{"compound": "CaGeO3 perovskite", "space_group": "Pnma, no. 62", "system": "-2.25% equibiaxial strain in (100)", "method": "r2SCAN+D3(BJ)", "lowest optical phonon frequency at Γ (imaginary shown as negative) [1/cm]": 157.2, "relative permittivity ε_r (electronic contribution, averaged over directions)": 3.976, "orientationally averaged refractive index in the long-wavelength limit": 1.994}
{"compound": "Hf3TiSe5Te3", "space_group": "P3m1, no. 156", "system": "pressure: 2 GPa", "method": "DFT (LDA)", "D(E) averaged from about 0.4 eV below to about 0.4 eV above E_F [states/eV per atom]": 0.322}
{"compound": "TaCu3", "space_group": "P-6m2, no. 187", "method": "DFT-HSE06", "remark": "doubtful: it includes the strain energy of another functional's geometry", "formation energy [eV/atom]": 0.22}
{"compound": "Ta4Hf3NbC4", "space_group": "P1, no. 1", "method": "SevenNet-l3i5 (machine-learned potential)", "speed of sound (shear waves, polycrystal) [km s⁻¹]": 2.506, "elastic-constant Debye temperature T_D [K]": 339.6}
{"compound": "Na2SrGeCl6", "space_group": "R3, no. 146", "method": "DD-r2SCANH", "computed direct band gap [eV]": 6.569}
{"compound": "MgTiN2", "space_group": "R-3m, no. 166", "method": "DFT (LDA)", "computed direct band gap [eV]": 1.438}
{"compound": "Sc3Tl2InS6", "space_group": "C2/m, no. 12", "method": "DFT-r2SCAN", "atomic volume [Å^3/atom]": 23.1}
{"compound": "Sc2In2YN5", "space_group": "R3m, no. 160", "method": "DFT-HSE06", "computed band-gap energy [eV]": 2.26}